Calculated properties

We ran r2SCANh+SOC on NaSr2O6I (Fm-3m) and found that its theoretical band gap E<sub>g</sub> is 4.59 eV.
We ran DFT-PBEsol on scheelite-type barium molybdate (uniaxial strain ε = +2.4% along [100]) and found that its theoretical band gap E<sub>g</sub> is 4.00 eV. Experiment gives unstrained BaMoO4 (scheelite, I41/a) an optical gap of 4.5 eV (powder, ball-milled 5 h at 500 rpm, crystallite size 24 nm, UV-Vis absorption).
When Al<sub>2</sub>BaSe<sub>4</sub> (I422) is calculated with PBE0, the theoretical band gap E<sub>g</sub> is 4.91 eV.
When VPd2Ag (P4/mmm) is calculated with vdW-DF-C09, the theoretical band gap E<sub>g</sub> is 0.00 eV.
We ran DFT-HSE06 on Rb2HgGeSe4 (I-42m) (-0.5% biaxial strain in the (100) plane) and found that its theoretical band gap E<sub>g</sub> is 2.51 eV.
We ran DFT-PBEsol on NiRhLaP<sub>2</sub> (I-4m2) and found that its theoretical band gap E<sub>g</sub> is 0.00 eV.
When SnSiO<sub>4</sub> (Cmmm) (external pressure of 5 GPa) is calculated with DFT-HSE06, the theoretical band gap E<sub>g</sub> is 4.48 eV.
We ran DFT-PBEsol on SnTlYI<sub>6</sub> (P312) (using the YTlGeI<sub>6</sub> cell parameters) and found that its theoretical band gap E<sub>g</sub> is 2.26 eV.
When AlB<sub>4</sub>N<sub>5</sub> (I-4m2) (external pressure of 5 GPa) is calculated with DFT-r2SCAN, the theoretical band gap E<sub>g</sub> is 3.89 eV.
When ScAl3N4 (Amm2) (-1.6% uniaxial strain along [010]) is calculated with DD-r2SCANH, the theoretical band gap E<sub>g</sub> is 4.71 eV.
When InAu<sub>4</sub>Ag<sub>2</sub> (Cm) is calculated with DFT-HSE06, the theoretical band gap E<sub>g</sub> is 0.00 eV.
When SnCdCuAgSeS<sub>3</sub> (P1) (+3% biaxial strain in (010), no Poisson relaxation) is calculated with DFT-PBEsol, the theoretical band gap E<sub>g</sub> is 0.00 eV.